DFT results

| formula | symmetry | functional | remark | hole effective mass m_h* harmonically averaged over directions [m_0] |
|---|---|---|---|---|
| Bi2S2Se | R-3m | LDA (VWN) | - | 0.399 |
| Na2CdBr4 | Cmmm | mTASK | doubtful | 3.204 |